Calculated properties

We ran DFT (r2SCAN) on SrTiF6 (R-3) and found that its volume per atom is 19 A^3/atom. When TlCl2 (I41/a) is calculated with r²SCAN+rVV10, the volumetric mass density is 4.99 g cm⁻³, the energy relative to competing phases is 10 meV per atom and the cohesive energy (E_coh) is 2.70 eV per atom. When TlCl2 (I41/a) is measured, the density is 4.64 g/cm³ (scheelite type). When AgAlCl5 (C2/m) is calculated with r²SCAN+rVV10, the volume per atom is 29 A^3/atom. When La2HfO2N2 (I4/mmm) is calculated with DFT (PBE), the net magnetic moment μ is 0.0 μB per atom.